Computed values

Within DFT-PBE, Ru4GeSi3 (R3, rhombohedral) (-0.75% [0001] uniaxial strain) is found to have a lattice constant a of 6.737 Å, a lattice constant c of 8.286 Å, a density of 8.585 g/cm³, a mean distance to the nearest neighbour of 2.410 Å, a shortest distance from Si to its first shell of neighbours of 2.404 Å and a longest distance from Si to its first shell of neighbours of 2.983 Å.